Calculated properties

| crystal | space group | system | theory | remark | result | measured |
|---|---|---|---|---|---|---|
| In2 N1 Ti6 | P-3m1 | under 3 GPa | PBEsol+DMFT | - | maximum long-time d-shell magnetic moment in the paramagnetic phase 0.286 Bohr magnetons; max. instantaneous d moment 1.653 Bohr magnetons; effective mass enhancement 1.368 | - |
| ZrTaNbSb | I4/mmm | - | HSE06 | - | enthalpy of formation -0.3 eV per atom | - |
| N1 O2 Sr1 Ta1 | P4mm | - | WC | - | electron band mass 0.47 m_e | - |
| Co1 Fe1 Ga2 Hf2 Ir2 | P-4m2 | - | MACE-MPA-0 (machine-learned potential) | - | enthalpy of formation -0.6 eV per atom | - |
| FeSi-type RuGe | - | uniaxial [001] strain of +0.75% | PBEsol | - | photon energy at which the absorption coefficient reaches 10 μm⁻¹ 0.314 eV; reflectance R at λ = 589 nm 53.13 %; 589 nm refractive index 4.316; absorption index k at 589 nm 2.929; 193 nm refractive index 2.358; absorption index k at 193 nm 2.913 | - |
| AgInTe2 | Pna21 | - | HLE17 | - | median of the energy distribution of optical transitions 3.908 eV | - |
| Ag8 F6 S1 | R-3 | - | r2SCAN | - | atomic volume 16 Å^3/atom | - |
| Al2Ti2O7 | C2/c | at 6 GPa | r2SCAN | - | calculated smallest direct gap 4.045 eV | - |
| C14H12Br4 | P-1 | - | rVV10 | - | calculated Eg 2.2 eV | - |
| silicon(IV) sulfide | I4/mcm | at the lattice parameters of SiSe2 | HSE06+D3 | - | electron band mass 0.80 m_e | - |
| Ga1 Hf6 N1 Sc1 | F-43m | - | MVS | - | near-Fermi-level density of states (DOS, window half-width ≈ 0.2 eV) 1.058 states/eV per atom | - |
| Cl6 In2 Na1 Y1 | R3 | - | PBEsol | - | elastic tensor component C33 16.82 GPa; elastic tensor component C44 7.94 GPa; ν_VRH 0.354; polycrystalline longitudinal sound velocity 2.818 km/s; transverse wave speed cT in a polycrystalline solid 1.339 km/s; Debye temperature from elastic constants 146.8 K | - |
| Ta2O5 | Pmmn | +0.5% uniaxial strain along [100] | PBEsol | - | E(ε) − E(0) 0.202 meV atom⁻¹; uniaxial stress (tension positive) 1.308 GPa | - |
| EuHgSnSe4 | Ama2 | - | PBE+U | - | magnetization M 1.0 μB per atom | - |
| As2 Ba1 Ge1 O8 | C2/m | - | MN12-L | - | calculated smallest direct gap 3.820 eV | - |
| Mn2N | Pnnm | +2% biaxial strain in the (001) plane | PBEsol | - | atomic volume 10 Å^3/atom | - |
| Ga1 Ni1 Rh1 Zn1 | F-43m | - | LDA | - | calculated Eg 0.0 eV | - |
| Ge1 W1 Zr1 | P4/nmm | - | PBEsol | - | near-Fermi-level density of states (DOS, window half-width ≈ 0.2 eV) 0.643 states/eV per atom | - |
| Ga1 In4 P4 Sb1 | Imm2 | - | GAM | without LO-TO splitting | highest optical phonon frequency at Γ 318 cm⁻¹ | - |
| C18H12N2Se2 | P-1 | at 6 GPa | rVV10 | - | calculated Eg 0.0 eV | - |
| beta-iron monoboride | - | - | SevenNet-0 (machine-learned potential) | - | enthalpy of formation -0.4 eV per atom | formation enthalpy -17 kcal/mol (298 K) |
| Hf2 Se3 Te3 Ti1 | P3m1 | - | rev-vdW-DF2 | doubtful: the average over energy may be far from the value at the Fermi level itself, and can even change the other way | near-Fermi-level density of states (DOS, window half-width ≈ 0.2 eV) 0.301 states/eV per atom | - |
| N2 Te1 U2 | P-3m1 | - | MACE-MPA-0 (machine-learned potential) | - | enthalpy of formation -1.3 eV per atom | - |
| Mn4 Ni1 Ta5 | P4/mmm | - | HSE06 | - | atomic volume 14 Å^3/atom | - |